Compound & Symmetry & System & Theory & Remark & Result \\
\hline
thortveitite-type Mn$_{2}$As$_{2}$O$_{7}$(110) & - & 15.7 Å film & DFT-HSE06 & not the ground state & magnetic moment per atom 0.91 μB per atom \\
Hf$_{4}$C$_{2}$SiGe & No. 187 & neutral vacant Hf site (site 2 of 2), 32-atom cell & WC & - & density of electronic states g(E) within roughly 0.4 eV on either side of the Fermi level 0.296 states/eV per atom \\